hydrogen-passivated Si(110) surface with one H per outermost Si atom, surface Si atom (bonded to 3 Si, and to O of the adsorbate; level with the adsorbate-free surface's top heavy atom) beside reacted HCOOH (turned into CH3O2 (with H from the slab, on Si)), surface coverage 0.80 nm⁻² by PBEsol ΔSCF on r2SCAN+rVV10 geometries (remark: other products may be lower) => core-level Si 2p3/2 binding energy (from the vacuum level of the adsorbate-free surface, calibrated to one measured line) 104.76 eV, core-level Si 2p3/2 binding-energy shift (relative to the substrate's own line) 0.73 eV